DFT results

interstitial H in amorphous In-Sn-Zn-O with an In:Sn:Zn atomic ratio of 1:1:1, N = 150 atoms, sample 4, E_F − E_CBM = 0, with respect to ½H₂ by HISS (remark: a learned potential made the glass; not checked against measurements) → defect formation energy at the lowest-energy site, q = +1 -1.16 eV, minimum E_form over sites (q = -1, non-hydride structures omitted at q = -1) 0.73 eV, defect formation energy at the lowest-energy site (q = -1, OH beside two trapped electrons) -0.31 eV
sublimation Hf2(C6H15NSi)2(NMe2)4(s) → Hf2(C6H15NSi)2(NMe2)4(g) (C6H15NSi has SMILES CC[Si]([N-2])(CC)CC), molecular crystal, space group P21/c, Z = 2 in the primitive cell, hypothetical structure based on the Ti analogue by r2SCAN+rVV10//rev-vdW-DF2 (remark: the same calculation in rev-vdW-DF2 missed its lab check on differences between like compounds) → sublimation energy at 0 K without ZPE 159.3 kJ mol⁻¹, molar enthalpy of sublimation at T = 298 K 157.0 kJ mol⁻¹
AlH2(iPr-amd) adsorbed on Al/Co-terminated CoAl(110), iPr-amd: N,N'-diisopropylacetamidinate by detailed balance with unit sticking on RPBE//rev-vdW-DF2 (remark: the same calculation in rev-vdW-DF2 missed its lab check on binding energies) → log10(k_des/s⁻¹) at 400 °C -0.5
Ru(101̄0) with one Ru atom 0.7 Å below the surface replaced by Ir by r2SCAN+rVV10 on rescaled rev-vdW-DF2 geometries (remark: the same calculation in rev-vdW-DF2 missed its lab check on pure metals) → formation energy of substitutional Ir on the Ru site (referenced to the elemental solids) -0.32 eV, impurity segregation energy, E(this site) − E(same site type 4.6 Å deep) -0.07 eV
initially adsorbate-free Al(110) slab with F added at an areal density of 1.1 nm⁻², recoil ejection of F from the surface, outward normal impulse on an outermost fluorine atom bound to 1 surface aluminum atom, recoil energy 6.581 eV, one trajectory in a 0.90 nm² simulation cell at 0 K by r2SCAN molecular dynamics (remark: the fragment may still share charge with the slab where its flight was stopped) → instantaneous restoring force experienced by F at time 74.97 fs 0.21 eV/Å
amorphous Hf₂Si₂O₅N₂ network, reaction Si-N + HBr → Si-Br + H-N of one molecule with one Si-N bond, for the bond with the lowest-lying transition state identified by PBE0-D3(BJ) on r2SCAN+rVV10 geometries (remark: barely checked against measurements; a learned potential made the glass; probably about 0.2 eV too low, to judge by coupled cluster on molecules; the search is unsure in glasses with a metal; the molecule may have easier ways to react; the attacked bond doesn't fully break; a higher saddle may lie on the way; includes the molecule's move from another atom, where it may react more easily) → activation energy E_a from the lowest-energy pre-reaction state at the bond 0.40 eV
gas-phase oxidative addition IrCp + H2O → IrHCp(OH) by PW6B95-D3(BJ)//ωB97X-D3(BJ) (remark: the same calculation in ωB97M-V missed its lab check on activation energies; strong spin-orbit coupling is left out) → 298 K activation enthalpy for the singlet channel measured from the separated-reactant asymptote -58.7 kJ mol⁻¹
CH₃CH₂I on EtCp-precovered Rh(111) (1.9 EtCp/nm²), lateral cell area: 1.57 nm² by optB88-vdW//rev-vdW-DF2 (remark: the same calculation in rev-vdW-DF2 missed its lab check on clean surfaces) → adsorbate binding energy (negative = attractive) -1.17 eV
free-standing (111) slab of polar orthorhombic (Pca21) Hf₀.₅Zr₀.₅O₂ with 5 cation layers, c as the polar axis, Hf layers alternating with Zr layers, each surface carrying 4 adsorbed HF per 45 Å² by r2SCAN+rVV10 (remark: not checked against measurements; some molecules are loosely bound and turn easily; sensitive to the arrangement of H; the k-mesh can miss a band edge) → EA (bulk band edge, positive polar face) 1.85 eV
[Au(CH₃N₅)(OH)(H₂O)₂]²⁺ + CH₂N₅⁻ = [Au(CH₃N₅)₂(OH)₂]⁺ + H₂O (aqueous), ligand, in any protonation state: 5-aminotetrazolate by r2SCAN-D4/SMD//B3LYP-D4 with no outer waters (remark: the same calculation in ωB97M-V/SMD missed its lab check; the method's mean absolute error on like measurements is 10.1 log units) → log stability constant (log₁₀ K) at 25 °C 26.4
rock-salt-structured ZnO with Zn-site Be substitution (4 in 16 f.u.), one special quasirandom structure, stress-free geometry, space group P1, pseudocubic a ≤ b ≤ c, mechanically clamped single domain at 0 K by LDA (remark: not checked against measurements; the rock-salt cell is probably only metastable; the rock-salt cell is far from its ideal form; functionals give different forms of the rock-salt cell) → c-axis large-signal dielectric constant κ for a ±1 MV/cm field swing 19.4, field-induced polarisation along c at 1 MV/cm, stiffer sense 1.61 μC/cm², U_stored (1 MV/cm, E ∥ c, stiffer polarity) 0.80 J/cm³, field-induced polarization at 1 MV/cm along c (softer field polarity) 1.65 μC/cm², volumetric energy density stored on charging to 1 MV/cm along c with the softer bias polarity 0.83 J/cm³
clean Ir(111) surface, band of the bend of IrH bonded to 9 Ir (the higher in wavenumber of 2 such; one mode per cell) at the reacting site after the step Pt(MeCp)Me3 → C9H15Pt* + H* (Pt(MeCp)Me3 dissociates at a C-H bond of the ring's methyl), A_cell = 1.0 nm² by PBEsol (remark: not checked against measurements; the product may have lower forms) → IR band intensity per simulation cell (electric field along the surface normal) 0.0 km/mol